{"compound": "amorphous SiO2 with 4.1 OH per nm²", "system": "reaction Ru(tmm)(CO)3 → Ru(tmm)(CO)2* + CO (Ru(tmm)(CO)3 = tricarbonyl(trimethylenemethane)ruthenium) at a full inhibitor layer of benzotriazole (bound by benzotriazole + OH* → C6H4N3* + H2O; 2.1 per nm²), less one molecule per cell,, 1.45 nm² cell, gas at 10 Pa", "method": "transition-state theory on optB88-vdW//r2SCAN+rVV10", "remark": "not checked against measurements; a lower path may exist; from a constrained structure, not a true saddle; one patch of a glass that a learned potential made; the reference layer relaxed to a lower form; the slab has a lower form; with estimated vibrations", "log10 of the rate constant from the adsorbed state in s⁻¹ at 250 °C": -8.2}
{"compound": "a-Si₃N₄ with an areal density of 4.3 per nm² for NH₂ and 4.3 per nm² for NH", "system": "dicarbonyl(cyclopentadienyl)(ethyl)ruthenium adsorbed on a full inhibitor layer of acetic acid (bound by AcOH + NH2* → C2H3O2* + NH3; 4.3 per nm²), slab cell with a surface area of 1.16 nm²", "method": "transition-state theory on HSE06-D3(BJ)//r2SCAN+rVV10", "remark": "not checked against measurements; one patch of a glass that a learned potential made; the slab has a lower form; with estimated vibrations", "activation energy for molecular desorption from the Arrhenius equation at 250 °C [eV]": 0.72, "log10 of the rate coefficient for molecular desorption in s⁻¹ at 150 °C": 9.3, "log10 of the rate coefficient for molecular desorption in s⁻¹ at 250 °C": 11.0, "log10 of the rate coefficient for molecular desorption in s⁻¹ at 350 °C": 12.1}